First-principles data

Crystal & System & Theory & Remark & Average bond length for the stretching mode [angstrom] \\
\hline
α-cristobalite SiO$_2$(101) at a coverage of 4.9 NH$_2$ nm⁻² & band of the antisymmetric N-H stretch of hydrogen-bonded NH2 bonded to Si (one mode per cell) at the reacting site after the step N-H* + Hf(NEtMe)4 → N-Hf(NEtMe)3* + HNEtMe, 1.6 nm² per periodic cell & DFT (PBEsol) & one of several forms of this termination; the product may have lower forms & 1.029 \\
H-terminated Si(110) (apart from the reaction site) & band of the Si-H stretch of SiH bonded to Ge and two Si (one mode per cell) at the reacting site before the step GeH3* → GeH* + H2(g) (at two bonded surface atoms (Ge-GeH3 and Ge-H)), 1.3 nm² per periodic cell & rev-vdW-DF2 & - & 1.507 \\